## gas-phase dissociative ionization e⁻ + BCl3(SMe2) → BCl2(SMe2) + Cl⁺ + 2 e⁻
r2SCAN-D4//ωB97X-D3(BJ) results
remark: not checked against measurements
thermochemical threshold energy at 0 K: 17.55 eV

## B2 RuAl in Pm-3m, single-crystalline, (001) top surface, I ∥ [100], specularity parameter p = 0 at all surfaces
r2SCAN + a Boltzmann size-effect model results
remark: not checked against measurements; its bulk resistivity comes from a calculation that missed its lab check
thin-film resistivity at 295 K (5 nm thick): 10.3 μΩ cm
thin-film resistivity at 295 K (10 nm thick): 8.54 μΩ cm
thin-film resistivity at 295 K (20 nm thick): 7.58 μΩ cm

## Li2PtGa in F-43m, single-crystalline, (110) top surface, I ∥ [1-10], specularity parameter p = 0 at all surfaces
r2SCAN + a Boltzmann size-effect model results
remark: not checked against measurements; its bulk resistivity comes from a calculation that missed its lab check
square-wire resistivity at 295 K (5 nm wide): 24.6 μΩ cm
square-wire resistivity at 295 K (10 nm wide): 16.5 μΩ cm
square-wire resistivity at 295 K (20 nm wide): 12.4 μΩ cm

## the gas-phase dissociation HfCl3(OPh) → HfCl2(OPh) + Cl
r2SCAN-D4//ωB97X-D3(BJ) results
remark: not checked against measurements
bond dissociation energy at 0 K: 5.28 eV

## gaseous Ru(allyl)2(cod)⁺, doublet, cation of: bis(allyl)(1,5-cyclooctadiene)ruthenium
ωB97X-D3(BJ) results
Hirshfeld charge on the Ru atom: 0.46 e
least positive Hirshfeld charge on one allyl ligand: 0.09 e
most positive Hirshfeld charge on one allyl ligand: 0.10 e
Hirshfeld charge on the 1,5-cyclooctadiene ligand: 0.36 e
Hirshfeld spin population on the Ru atom: 0.65
lowest Hirshfeld spin population on one allyl ligand: 0.07

## aqueous conversion of [CuO(H2O)4]⁺ (square pyramidal, triplet) to [Cu(OH)2(H2O)2]⁺ (square planar, singlet), water gained or lost referenced to the liquid
ωB97M-V/SMD//B3LYP-D4 with no outer waters results
remark: not checked against measurements
standard Gibbs energy change at 25 °C: 29.6 kJ/mol

## Zn/Ti co-doped rocksalt Al0.67Sc0.33N with 4.17% Zn and 4.17% Ti on the cation sites, zero external stress, random alloy modelled by one Al28Sc16Ti2Zn2N48 SQS
GGA-PBEsol results
remark: the same calculation in r2SCAN+rVV10 missed its lab check
energy relative to the wurtzite phase: 21.1 meV per formula unit

## HfF4(100) with an extra HfF4 formula unit, reaction Hf* + 4 F* + 2 CH4(g) → HfF2(CH3)2(g) + 2 HF(g) at the added Hf atom (originally bonded to 6 F), surface unit cell of 1.52 nm²
r2SCAN+rVV10 results
remark: this method missed its lab check on which materials etch
overall reaction energy per atom removed: 6.82 eV

## aqueous half-reaction [SbOCl2(OH)3]²⁻ + 2 H⁺ + 2 e⁻ ⇌ [SbCl2(OH)3]²⁻ + H2O
ωB97M-V/C-PCM//B3LYP-D4 with no outer waters results
remark: the same calculation in ωB97M-V/SMD missed its lab check
standard reduction potential vs SHE: 1.09 V

## Rb–Nb pair (neutral atoms, isolated), lowest electronic state found, relative to the separated-atom limit
scalar-relativistic MP2 results
remark: not checked against measurements
interaction energy (0.4 Å apart): 4436.7 eV
interaction energy (0.45 Å apart): 3236.0 eV
interaction energy (0.5 Å apart): 2313.8 eV
interaction energy (0.6 Å apart): 1255.9 eV
interaction energy (0.7 Å apart): 748.0 eV
interaction energy (0.8 Å apart): 473.2 eV

## amorphous InGaZnO4 with a surface OH density of 6.9 nm⁻², C atom (bonded to 3 H and C; one of 4 alike) of intact adsorbed Si(OEt)4, surface concentration Γ = 0.86 nm⁻²
HSE06 ΔSCF on r2SCAN+rVV10 geometries results
remark: not checked against measurements; one small patch, and a learned potential made the glass; the surface is metastable, as it has a lower form; partly dissociated, with a bond stretched by over 18%; a bond of the surface opens
core-level C 1s binding-energy shift (relative to C bonded to 3 H and C in gaseous Si(OEt)4): -0.95 eV

## amorphous-phase Ga2O3, O atom (bonded to 4 Ga at 2.00 to 2.05 Å), quenched sample no. 4, free of defects
LAK on r2SCAN geometries results
remark: such values missed their lab check; a learned potential made the glass
quadrupole coupling C_Q of ¹⁷O: -1.12 MHz

## gaseous ZrF4(NH3), name: amminetetrafluorozirconium
binary-encounter-Bethe (BEB) theory on Hartree-Fock orbitals with an ωB97M-V threshold results
remark: not checked against measurements; Hartree-Fock's electronic state may differ from DFT's
total electron-impact ionization cross section at 15 eV: 0.110 Å²
total electron-impact ionization cross section at 20 eV: 1.09 Å²
total electron-impact ionization cross section at 30 eV: 4.09 Å²
total electron-impact ionization cross section at 50 eV: 7.36 Å²
total electron-impact ionization cross section at 70 eV: 8.84 Å²
total electron-impact ionization cross section at 100 eV: 9.56 Å²

## CH adsorbed on F-precovered Ir(111) with 9.7 F atoms per nm², 1.03 nm² surface supercell
rev-vdW-DF2 results
net Bader charge on the adsorbate: -0.21 e
work function change on adsorption: -0.22 eV
highest harmonic wavenumber of the adsorbate: 2993 cm-1

## CHNH(ads) → CH(ads) + NH(ads) on TaSi2(10-12) with Si termination
RPBE//rev-vdW-DF2 results
activation barrier from the adsorbed reactant: 0.56 eV

## interstitial H in an Ru(0001)-electroded amorphous SiO2 stack with an areal O excess of 1.1 nm⁻², interface 1, 9.7 Å from the electrode's outer plane, in the amorphous SiO2 film, 10.5×10¹³ /cm²
r²SCAN results
remark: one site in one model
charge state at the electrode's Fermi level: 1 e
number of Bader electrons that the electrode gains from the defect: 0.55
Bader charge of the H atom: 0.67 e
length of the H atom's shortest bond, to O: 1.04 Å